Calculated properties

- CuTi27N21 (Cm): r2SCAN meta-GGA V/N 10.6 A^3/atom